DFT results

rVV10 run on KTaO3 [Pm-3m] finished: K_0 = 190 GPa [measured: bulk modulus 235 GPa (cubic perovskite, adiabatic)]